Simulation summary

Task: estimate the ωB97X-D3(BJ) result for the precursor complex in the gas-phase ligand metathesis of HfH3I with AlH3 giving HfH4 and AlH2I (singlet).
Answer: aluminum–iodine distance for the bond that the reaction forms 4.78 Å and Mayer bond order of the Al–I bond formed in the reaction 0.00

Task: estimate the ωB97X-D3(BJ) result for the protonolysis reaction AlH(CH3)I(g) + HI(g) → AlHI2(g) + CH4(g).
Answer: length of the newly formed Al–I bond in the first product 2.44 Å, Mayer bond order of the new Al-I bond in the first product 1.25, net atomic charge of Al in the first product by Hirshfeld partitioning 0.41 e, r_H–C (new bond in product 2) 1.10 Å and H-C Mayer BO (bond formed, product 2) 1.00